DFT results

hcp Re in No. 194, neutral rhenium self-interstitial (Re_{i}), simulation box of 36 atoms
functional: LDA
remark: doubtful: the cell's symmetry or starting geometry may have kept it from a lower structure
density of states N(E) averaged over approximately E_F ± 0.4 eV: 0.775 states/eV per atom

β-LiAl in Fd-3m
functional: LDA
density of states N(E) averaged over approximately E_F ± 0.2 eV: 0.177 states/eV per atom
mean Fermi velocity ⟨v_F⟩: 5.485 10⁵ m/s

Cd3 Se2 Te1 in No. 156, (11-20)-oriented surface, film thickness 8.8 Å
functional: PBE
computed energy band gap: 1.4 eV

N2 Ta1 W1 in No. 156, (11-20)-oriented surface, film thickness 7.6 Å
functional: PBEsol
electron work function: 4.0 eV

GeSiN2O in P21, (100) surface, 9.6 Å film
functional: PBE0@PBE
computed E_g (direct): 5.194 eV

As1 I6 P1 in No. 146
functional: PET-OMAD-S+D3(BJ) (machine-learned potential)
cell volume per atom: 32 Å^3/atom

Mo1 S2 Te2 W1 in No. 8, two-dimensional crystal, 2 monolayers
functional: r2SCAN+rVV10
remark: doubtful
electron work function: 3.3 eV

SnGeHf2O6, sheet
functional: optB88-vdW
remark: doubtful
VBM depth below vacuum: 5.9 eV

Bi2 Br1 I5 in No. 8, two-dimensional crystal, 2 monolayers
functional: PBE+D3(BJ)
remark: doubtful
conduction band minimum below the vacuum level: 4.1 eV

R-Nb2O5, (100)-oriented surface, film thickness 19.3 Å
functional: HSE06@PBE
computed energy band gap: 3.3 eV
lab value: Nb2O5 (phase not stated): band gap 3.4 eV (n-type)

chalcopyrite ZnSiP2 in No. 122
functional: TPSS
remark: doubtful: it includes the strain energy of another functional's geometry
E_form: -0.3 eV/atom
lab value: formation enthalpy -123.9 kJ/mol

Ni1 Si1, (001) slab, thickness of about 8 Å, with substitution of the outermost Si by Ge
functional: PBE
electron work function: 4.5 eV